Computed values

Crystal	Case	Functional	Remark	Vacancy binding energy, Eb, with a neighbouring Ta vacancy (positive if attractive) [eV]	ΔE‡ for the hop into a neighboring Ta vacancy [eV]	ΔEa vs Ta self-diffusion, vacancy hop (barrier difference − binding) [eV]
substitutional Hf on the Ta site in amorphous Ta50C25N25	sample mean, one value per site	RPBE on r²SCAN geometries	not checked against measurements; a learned potential made the glass; sites were chosen for an easy hop of the host's atom	0.21	0.68	-0.78